First-principles data

Q: What does PET-MAD-S 1.6 (machine-learned potential) give for In4Al3P6As [Cm]?
A: The formation energy is -0.5 eV/atom.

Task: estimate the SevenNet-0 (machine-learned potential) result for Na2SiSeO6 [R3].
Answer: formation energy -1.7 eV/atom

Q: What does SCAN+rVV10 give for Rb2CsKAg4S4 [C2/m]?
A: The formation energy is -0.8 eV/atom.

Task: estimate the DFT-HSE06 result for Rh3Al [P63/mmc].
Answer: formation energy -0.6 eV/atom

Q: What does DFT-r2SCAN give for SrCaAsI [R3m]?
A: The formation energy is -1.7 eV/atom.

Task: estimate the DFT-r2SCAN result for Pb3SnSeTe3 [P4/mmm].
Answer: formation energy -0.5 eV/atom

Q: What does MACE-MPA-0 (machine-learned potential) give for ZrZn3 [Pm-3m]?
A: The formation energy is -0.3 eV/atom.

Q: What does revTPSS give for Hf2NiAu [P4mm] (remark: doubtful: it includes the strain energy of another functional's geometry)?
A: The formation energy is -0.4 eV/atom.

Task: estimate the MS-B86bl result for CoNi3Al2 [P2/m] (remark: doubtful: it includes the strain energy of another functional's geometry).
Answer: formation energy -0.5 eV/atom

Q: What does MACE-MPA-0 (machine-learned potential) give for HfTi3Si2C6 [P3m1]?
A: The formation energy is -0.1 eV/atom.

Q: What does mBEEF give for YTi2Mn3 [P4/mmm] (remark: doubtful: the cell isn't fully relaxed)?
A: The formation energy is 0.0 eV/atom.

Q: What does SevenNet-l3i5 (machine-learned potential) give for NiTiAl2 [P3m1]?
A: The formation energy is -0.2 eV/atom.

Q: What does DFT-r2SCAN give for WOCl3 [Cmcm] (remark: doubtful: it includes the strain energy of another functional's geometry)?
A: The formation energy is -1.3 eV/atom.
Experimentally, WOCl3 (phase not stated) has a formation enthalpy of -1.439 eV/atom (single crystal).

Task: estimate the DFT-PBEsol result for HfC2 [P6/mmm].
Answer: formation energy 0.7 eV/atom

Q: What does DFT-HSE06 give for SrAuCuGe2 [I-4m2]?
A: The formation energy is -0.4 eV/atom.

Q: What does DFT-r2SCAN give for InGa3P2Bi2 [Pm]?
A: The formation energy is -0.1 eV/atom.